| Crystal | Symmetry | Case | Method | Mean density of states in a window of roughly ±0.2 eV centred on EF [states/eV per atom] |
|---|---|---|---|---|
| La2AgCu | Pmn21 | (100) surface, 9.4 Å film | DFT-r2SCAN | 1.023 |